Relaxed structures from a DFT study of N on Si's site at the 90° Shockley partial in Si (Fd-3m)

They can include metastable forms and reference structures, such as a clean host or a free molecule. Learned potentials proposed many of the starting structures, and made any amorphous part.

The defect in the dipole's cell (NSi575, charge -1), relaxed in r2SCAN:
576
Lattice="18.8433 -18.9121 -0.0004 21.0148 18.9121 -0.0003 0 0 15.3992" pbc="T T T"
Si 16.459 -12.991 0.043
Si 23.087 -12.99 0.044
Si 18.673 -12.204 0.038
Si 25.258 -12.149 0.038
Si 11.936 -9.847 0.028
Si 7.473 -6.668 0.048
Si 9.703 -5.794 0.044
Si 30.743 5.8 0.036
Si 32.964 6.67 0.043
Si 26.263 9.024 -0.002
Si 28.496 9.843 0.029
Si 15.152 12.189 0.03
Si 21.751 12.202 0.035
Si 17.331 13.008 0.035
Si 23.968 12.985 0.045
Si 21.01 -16.155 0.098
Si 16.559 -15.352 0.082
Si 9.693 -3.376 0.066
Si 5.063 -2.755 0.105
Si 31.723 -2.762 0.079
Si 28.694 0.048 0.133
Si 35.363 2.758 0.09
Si 8.65 2.899 0.128
Si 30.78 3.398 0.061
Si 4.343 3.568 0.1
Si 23.868 15.348 0.088
Si 17.231 15.361 0.084
Si 19.411 16.16 0.091
Si 37.933 -0.394 0.18
Si 2.478 0.398 0.186
Si 35.672 0.4 0.231
Si 31.176 -0.451 0.264
Si 4.737 -0.397 0.257
Si 9.091 0.619 0.531
Si 11.362 0.632 1.423
Si 15.748 -0.393 1.691
Si 24.712 0.349 1.671
Si 26.429 -3.559 1.836
Si 13.146 -3.474 1.823
Si 19.895 -3.543 1.831
Si 15.447 -2.739 1.819
Si 22.13 -2.742 1.822
N 28.482 -0.756 1.835
Si 22.432 -0.395 1.755
Si 18.013 0.394 1.754
Si 18.292 2.744 1.816
Si 25 2.699 1.819
Si 11.778 2.915 1.783
Si 27.313 3.423 1.814
Si 20.532 3.541 1.827
Si 13.992 3.607 1.802
Si 14.05 5.948 1.841
Si 15.294 -9.841 1.927
Si 21.949 -9.842 1.919
Si 28.517 -9.785 1.866
Si 17.524 -9.056 1.917
Si 24.144 -9.027 1.912
Si 17.556 -6.692 1.876
Si 24.163 -6.681 1.876
Si 30.709 -6.74 1.854
Si 13.082 -5.856 1.878
Si 19.787 -5.902 1.869
Si 26.369 -5.9 1.862
Si 32.885 -5.927 1.94
Si 28.541 -2.552 1.857
Si 27.356 5.815 1.878
Si 20.636 5.901 1.866
Si 29.604 6.612 1.949
Si 16.258 6.712 1.864
Si 22.872 6.683 1.875
Si 9.686 6.809 1.861
Si 22.901 9.048 1.915
Si 16.274 9.058 1.902
Si 11.891 9.848 1.862
Si 25.135 9.825 1.926
Si 18.474 9.856 1.913
Si 17.696 -16.146 2.016
Si 19.894 -15.353 2.015
Si 13.096 -13.02 1.974
Si 19.789 -12.996 1.969
Si 15.321 -12.212 1.963
Si 21.986 -12.197 1.963
Si 10.814 -9.033 1.954
Si 10.825 -6.627 1.958
Si 6.316 -5.896 1.978
Si 32.813 -3.584 1.983
Si 6.242 -3.522 2.017
Si 8.463 -2.653 2.027
Si 34.964 -2.749 2.01
Si 31.98 2.664 2.009
Si 5.442 2.767 2.035
Si 34.195 3.522 2.009
Si 7.569 3.663 2.04
Si 7.51 5.996 1.968
Si 29.611 9.019 1.954
Si 18.433 12.211 1.953
Si 25.107 12.2 1.963
Si 20.634 12.997 1.964
Si 20.527 15.354 2.008
Si 22.726 16.144 2.019
Si 1.405 -0.406 2.104
Si 34.518 -0.414 2.136
Si 39.01 0.405 2.096
Si 32.189 0.301 2.242
Si 5.805 0.418 2.206
Si 8.086 -0.313 2.39
Si 27.936 0.08 3.322
Si 12.377 -0.302 3.419
Si 25.649 -0.428 3.644
Si 14.671 0.411 3.591
Si 29.614 -5.967 3.748
Si 29.604 -3.639 3.7
Si 25.37 -2.767 3.745
Si 12.023 -2.646 3.74
Si 19.087 -0.401 3.687
Si 21.347 0.398 3.686
Si 28.4 2.488 3.684
Si 21.619 2.749 3.749
Si 15 2.756 3.719
Si 17.224 3.541 3.744
Si 23.889 3.521 3.742
Si 10.777 3.764 3.735
Si 18.634 -9.849 3.847
Si 25.227 -9.819 3.839
Si 14.164 -9.056 3.847
Si 20.846 -9.057 3.839
Si 27.423 -9.038 3.796
Si 14.193 -6.673 3.807
Si 20.87 -6.701 3.801
Si 27.42 -6.718 3.78
Si 16.447 -5.904 3.796
Si 23.079 -5.9 3.796
Si 23.163 -3.551 3.764
Si 16.546 -3.539 3.752
Si 18.808 -2.752 3.752
Si 17.324 5.899 3.783
Si 23.98 5.886 3.793
Si 10.781 6.07 3.773
Si 26.238 6.643 3.801
Si 19.542 6.695 3.794
Si 12.996 6.761 3.77
Si 26.26 9.03 3.846
Si 12.991 9.085 3.785
Si 19.569 9.055 3.832
Si 21.787 9.84 3.844
Si 15.188 9.861 3.824
Si 21.009 -16.157 3.947
Si 16.555 -15.356 3.935
Si 16.455 -12.996 3.893
Si 23.085 -12.993 3.894
Si 18.669 -12.209 3.887
Si 25.257 -12.154 3.887
Si 11.925 -9.864 3.877
Si 7.473 -6.667 3.898
Si 9.702 -5.794 3.894
Si 9.693 -3.376 3.916
Si 31.76 -2.855 3.949
Si 35.359 2.754 3.943
Si 30.714 3.336 3.887
Si 4.342 3.566 3.949
Si 30.709 5.762 3.885
Si 32.941 6.645 3.892
Si 28.495 9.844 3.877
Si 15.145 12.201 3.859
Si 21.75 12.202 3.883
Si 17.328 13.009 3.88
Si 23.968 12.985 3.893
Si 23.868 15.347 3.936
Si 17.224 15.362 3.928
Si 19.405 16.159 3.936
Si 5.064 -2.755 3.954
Si 37.903 -0.398 4.007
Si 2.478 0.396 4.035
Si 35.624 0.39 4.043
Si 8.652 2.899 3.977
Si 4.737 -0.398 4.106
Si 31.275 -0.584 4.302
Si 9.094 0.619 4.381
Si 29.019 -0.639 5.242
Si 11.365 0.632 5.274
Si 15.746 -0.391 5.544
Si 22.384 -0.394 5.628
Si 18.011 0.396 5.608
Si 24.633 0.395 5.587
Si 11.78 2.915 5.634
Si 27.292 3.396 5.635
Si 28.519 -9.79 5.716
Si 17.552 -6.695 5.727
Si 24.157 -6.698 5.723
Si 30.713 -6.739 5.686
Si 13.08 -5.857 5.728
Si 19.782 -5.905 5.722
Si 26.361 -5.924 5.703
Si 26.421 -3.589 5.665
Si 13.145 -3.474 5.673
Si 19.884 -3.545 5.688
Si 28.641 -2.907 5.666
Si 15.445 -2.738 5.671
Si 22.115 -2.743 5.684
Si 18.29 2.746 5.667
Si 24.971 2.731 5.676
Si 20.531 3.543 5.678
Si 13.994 3.607 5.652
Si 27.349 5.799 5.708
Si 14.051 5.948 5.69
Si 20.634 5.903 5.716
Si 16.259 6.714 5.711
Si 22.872 6.683 5.723
Si 9.688 6.805 5.71
Si 16.273 9.061 5.745
Si 11.892 9.848 5.702
Si 13.09 -13.024 5.822
Si 19.786 -12.999 5.818
Si 15.316 -12.215 5.811
Si 21.983 -12.203 5.812
Si 15.291 -9.844 5.776
Si 21.944 -9.848 5.769
Si 17.522 -9.059 5.767
Si 10.81 -9.037 5.803
Si 24.139 -9.04 5.76
Si 10.823 -6.629 5.807
Si 32.903 -5.964 5.8
Si 6.316 -5.896 5.828
Si 7.51 5.995 5.817
Si 29.594 6.605 5.797
Si 22.899 9.048 5.764
Si 29.607 9.014 5.802
Si 25.133 9.827 5.775
Si 18.475 9.854 5.762
Si 18.431 12.209 5.8
Si 25.105 12.201 5.813
Si 20.633 12.996 5.813
Si 17.695 -16.149 5.865
Si 19.892 -15.356 5.864
Si 32.84 -3.634 5.861
Si 6.242 -3.522 5.866
Si 34.974 -2.755 5.867
Si 8.463 -2.653 5.877
Si 1.394 -0.41 5.945
Si 38.991 0.399 5.93
Si 31.953 2.654 5.852
Si 5.442 2.766 5.884
Si 34.176 3.517 5.853
Si 7.57 3.662 5.889
Si 20.525 15.354 5.855
Si 22.726 16.14 5.867
Si 34.592 -0.41 6.017
Si 5.807 0.417 6.054
Si 8.088 -0.313 6.239
Si 32.305 0.314 6.173
Si 12.38 -0.301 7.272
Si 28.033 0.302 7.258
Si 14.676 0.414 7.448
Si 19.076 -0.399 7.549
Si 25.743 -0.405 7.463
Si 27.419 -9.048 7.645
Si 27.419 -6.73 7.629
Si 29.637 -6.052 7.63
Si 16.446 -5.903 7.647
Si 23.093 -5.89 7.643
Si 29.644 -3.753 7.606
Si 16.544 -3.538 7.605
Si 23.195 -3.535 7.606
Si 18.804 -2.751 7.609
Si 25.418 -2.748 7.584
Si 12.023 -2.645 7.59
Si 21.329 0.405 7.561
Si 28.4 2.635 7.587
Si 15 2.762 7.573
Si 21.613 2.754 7.605
Si 17.227 3.544 7.598
Si 23.879 3.535 7.61
Si 10.776 3.763 7.585
Si 17.324 5.903 7.635
Si 23.975 5.896 7.648
Si 10.78 6.069 7.624
Si 26.238 6.636 7.646
Si 19.544 6.693 7.649
Si 12.995 6.762 7.617
Si 12.991 9.086 7.633
Si 16.456 -12.994 7.741
Si 23.084 -12.996 7.743
Si 18.671 -12.206 7.736
Si 25.256 -12.16 7.737
Si 11.928 -9.856 7.727
Si 18.636 -9.845 7.696
Si 25.224 -9.827 7.689
Si 14.166 -9.052 7.697
Si 20.85 -9.052 7.689
Si 7.472 -6.667 7.747
Si 14.193 -6.67 7.658
Si 20.879 -6.693 7.65
Si 9.702 -5.794 7.743
Si 30.73 3.368 7.749
Si 30.718 5.783 7.736
Si 32.948 6.656 7.742
Si 26.261 9.024 7.691
Si 19.568 9.053 7.684
Si 15.193 9.845 7.678
Si 21.788 9.836 7.697
Si 28.494 9.843 7.726
Si 15.157 12.177 7.719
Si 21.749 12.199 7.734
Si 17.334 13.003 7.732
Si 23.968 12.978 7.746
Si 21.009 -16.158 7.795
Si 16.554 -15.354 7.781
Si 9.693 -3.376 7.765
Si 31.771 -2.886 7.807
Si 5.062 -2.757 7.803
Si 35.357 2.754 7.789
Si 8.65 2.898 7.827
Si 4.341 3.563 7.798
Si 23.867 15.342 7.786
Si 17.235 15.356 7.782
Si 19.413 16.157 7.789
Si 4.734 -0.4 7.95
Si 37.934 -0.397 7.869
Si 2.475 0.394 7.875
Si 35.672 0.397 7.919
Si 31.319 -0.608 8.181
Si 9.091 0.619 8.231
Si 29.064 -0.617 9.121
Si 11.362 0.633 9.124
Si 15.752 -0.391 9.401
Si 24.696 0.393 9.426
Si 26.367 -5.923 9.55
Si 26.431 -3.586 9.515
Si 13.146 -3.473 9.524
Si 19.899 -3.541 9.534
Si 28.646 -2.893 9.5
Si 15.446 -2.737 9.524
Si 22.136 -2.738 9.528
Si 22.428 -0.39 9.471
Si 18.02 0.396 9.475
Si 18.295 2.747 9.522
Si 24.985 2.738 9.528
Si 11.778 2.917 9.485
Si 20.537 3.54 9.541
Si 27.286 3.465 9.53
Si 13.989 3.616 9.505
Si 14.045 5.961 9.547
Si 15.294 -9.841 9.626
Si 21.947 -9.846 9.618
Si 28.518 -9.793 9.568
Si 17.525 -9.055 9.616
Si 24.142 -9.038 9.609
Si 30.73 -6.778 9.569
Si 17.557 -6.692 9.576
Si 24.162 -6.694 9.571
Si 13.082 -5.855 9.578
Si 19.789 -5.901 9.57
Si 27.345 5.841 9.58
Si 20.639 5.9 9.572
Si 16.257 6.713 9.565
Si 22.878 6.679 9.587
Si 9.686 6.803 9.561
Si 22.902 9.044 9.62
Si 16.272 9.058 9.604
Si 11.9 9.82 9.569
Si 25.141 9.807 9.633
Si 18.473 9.853 9.614
Si 17.699 -16.146 9.712
Si 19.895 -15.353 9.712
Si 13.094 -13.02 9.672
Si 19.789 -12.996 9.667
Si 15.32 -12.212 9.661
Si 21.985 -12.2 9.661
Si 10.813 -9.03 9.654
Si 10.825 -6.625 9.657
Si 32.912 -5.977 9.654
Si 6.315 -5.899 9.678
Si 32.856 -3.649 9.718
Si 6.24 -3.524 9.716
Si 34.985 -2.758 9.719
Si 8.461 -2.654 9.726
Si 31.963 2.652 9.707
Si 5.44 2.765 9.734
Si 34.183 3.52 9.703
Si 7.568 3.66 9.739
Si 7.509 5.992 9.668
Si 29.6 6.62 9.651
Si 29.61 9.024 9.653
Si 18.432 12.207 9.654
Si 25.109 12.188 9.666
Si 20.634 12.994 9.664
Si 20.529 15.351 9.708
Si 22.728 16.141 9.717
Si 1.413 -0.408 9.796
Si 39.023 0.405 9.782
Si 34.614 -0.41 9.872
Si 5.8 0.416 9.903
Si 32.33 0.31 10.043
Si 8.083 -0.314 10.088
Si 12.374 -0.302 11.12
Si 28.092 0.301 11.162
Si 25.793 -0.399 11.323
Si 14.667 0.414 11.293
Si 25.431 -2.739 11.435
Si 12.021 -2.646 11.44
Si 19.117 -0.4 11.405
Si 21.394 0.393 11.428
Si 28.417 2.636 11.445
Si 14.998 2.76 11.419
Si 17.224 3.544 11.447
Si 10.775 3.765 11.436
Si 18.641 -9.841 11.546
Si 25.225 -9.823 11.539
Si 14.17 -9.048 11.546
Si 20.855 -9.048 11.538
Si 27.42 -9.041 11.495
Si 14.198 -6.667 11.507
Si 20.885 -6.689 11.499
Si 27.421 -6.722 11.481
Si 29.635 -6.027 11.481
Si 16.452 -5.899 11.496
Si 23.099 -5.884 11.491
Si 29.647 -3.724 11.455
Si 16.553 -3.535 11.453
Si 23.207 -3.528 11.455
Si 18.818 -2.749 11.457
Si 21.635 2.746 11.463
Si 23.906 3.513 11.481
Si 17.324 5.902 11.486
Si 23.988 5.878 11.509
Si 10.778 6.072 11.477
Si 26.253 6.613 11.54
Si 19.543 6.696 11.498
Si 12.991 6.77 11.483
Si 12.985 9.098 11.514
Si 19.569 9.055 11.535
Si 21.788 9.839 11.547
Si 15.19 9.851 11.537
Si 21.009 -16.157 11.646
Si 16.563 -15.348 11.63
Si 16.462 -12.988 11.591
Si 23.084 -12.994 11.593
Si 18.676 -12.202 11.586
Si 25.256 -12.157 11.587
Si 11.932 -9.851 11.577
Si 7.471 -6.668 11.598
Si 9.701 -5.794 11.594
Si 9.691 -3.376 11.616
Si 31.784 -2.879 11.65
Si 35.369 2.762 11.637
Si 30.741 3.382 11.598
Si 4.341 3.565 11.648
Si 30.725 5.792 11.585
Si 32.954 6.663 11.592
Si 26.267 9.009 11.563
Si 28.495 9.842 11.58
Si 15.152 12.185 11.586
Si 21.75 12.201 11.585
Si 17.333 13.002 11.587
Si 23.969 12.981 11.594
Si 23.868 15.345 11.636
Si 17.234 15.353 11.638
Si 19.414 16.156 11.64
Si 5.063 -2.756 11.654
Si 37.96 -0.395 11.712
Si 2.477 0.396 11.734
Si 8.649 2.899 11.677
Si 4.735 -0.398 11.805
Si 35.716 0.407 11.755
Si 31.317 -0.607 12.023
Si 9.089 0.619 12.081
Si 11.359 0.632 12.974
Si 29.098 -0.559 13.072
Si 15.747 -0.391 13.24
Si 28.636 -2.842 13.337
Si 22.507 -0.399 13.348
Si 24.824 0.345 13.349
Si 18.014 0.395 13.307
Si 11.777 2.914 13.334
Si 28.516 -9.781 13.422
Si 17.562 -6.688 13.426
Si 24.164 -6.69 13.421
Si 13.082 -5.855 13.427
Si 19.795 -5.898 13.42
Si 26.365 -5.91 13.398
Si 26.431 -3.574 13.374
Si 13.146 -3.473 13.372
Si 19.908 -3.538 13.384
Si 15.446 -2.738 13.369
Si 22.148 -2.738 13.382
Si 18.293 2.745 13.367
Si 25.022 2.697 13.399
Si 20.534 3.541 13.383
Si 13.991 3.607 13.353
Si 14.05 5.948 13.395
Si 20.637 5.901 13.418
Si 16.257 6.712 13.416
Si 22.875 6.681 13.431
Si 9.687 6.812 13.413
Si 11.883 9.876 13.439
Si 13.106 -13.008 13.521
Si 19.789 -12.996 13.518
Si 15.329 -12.203 13.51
Si 21.985 -12.199 13.512
Si 15.3 -9.834 13.475
Si 21.948 -9.844 13.468
Si 17.53 -9.051 13.466
Si 10.814 -9.033 13.504
Si 24.142 -9.033 13.459
Si 30.696 -6.701 13.458
Si 10.825 -6.627 13.506
Si 32.898 -5.95 13.516
Si 6.316 -5.897 13.529
Si 31.986 2.677 13.544
Si 27.347 3.34 13.454
Si 34.198 3.537 13.549
Si 27.375 5.761 13.467
Si 7.51 5.998 13.519
Si 29.606 6.61 13.507
Si 22.901 9.046 13.467
Si 29.61 9.017 13.504
Si 16.274 9.058 13.456
Si 25.136 9.824 13.48
Si 18.475 9.854 13.465
Si 18.434 12.209 13.506
Si 25.107 12.199 13.514
Si 20.635 12.997 13.515
Si 17.698 -16.146 13.564
Si 19.895 -15.353 13.563
Si 32.829 -3.62 13.585
Si 6.241 -3.522 13.567
Si 34.974 -2.756 13.567
Si 8.462 -2.653 13.577
Si 39.01 0.404 13.646
Si 5.441 2.768 13.584
Si 7.569 3.664 13.59
Si 20.529 15.355 13.559
Si 22.729 16.143 13.568
Si 1.406 -0.407 13.654
Si 34.664 -0.402 13.694
Si 32.419 0.349 13.82
Si 5.803 0.418 13.755
Si 8.085 -0.313 13.939
Si 12.376 -0.303 14.968
Si 14.671 0.41 15.141
Si 19.093 -0.401 15.235
Si 26.027 -0.446 15.238
Si 21.357 0.395 15.239
Si 27.422 -9.025 15.347
Si 27.413 -6.7 15.336
Si 16.451 -5.899 15.345
Si 23.097 -5.887 15.343
Si 16.55 -3.536 15.3
Si 23.21 -3.536 15.307
Si 18.812 -2.751 15.3
Si 25.426 -2.731 15.299
Si 12.022 -2.646 15.289
Si 21.626 2.747 15.301
Si 14.999 2.756 15.269
Si 17.224 3.542 15.294
Si 23.896 3.517 15.309
Si 10.775 3.764 15.285
Si 17.324 5.9 15.334
Si 23.983 5.882 15.349
Si 10.779 6.071 15.324
Si 19.542 6.695 15.346
Si 12.994 6.761 15.322
Si 12.99 9.086 15.344
Si 18.639 -9.843 15.397
Si 25.228 -9.813 15.39
Si 14.173 -9.045 15.396
Si 20.853 -9.05 15.389
Si 14.198 -6.665 15.356
Si 20.884 -6.692 15.35
Si 29.59 -5.903 15.375
Si 29.568 -3.553 15.37
Si 28.54 2.485 15.39
Si 26.243 6.635 15.362
Si 19.569 9.055 15.384
Si 21.788 9.84 15.395
Si 15.19 9.853 15.384
